Simulation summary

compound, space group, system, method, result
O9 P2 Zr2, "Cmce, orthorhombic", -, an optimally tuned hybrid with spin-orbit coupling, calculated Eg 7.14 eV
Hf1 O6 Sr4, "R-3c, rhombohedral", S interstitial defect (S_i), "r2SCAN, against HSE06's band edges", donor level below the CBM 3.38 eV; acceptor ionization energy 3.53 eV; energy separation between the deepest defect level and the nearest band edge 1.99 eV